First-principles data

Co3AsO8 (C2/m), (11-1) surface, terminated by CoAsO4 over 2 O, from the bulk band edges / r²SCAN+U / VBM depth below vacuum 7.19 eV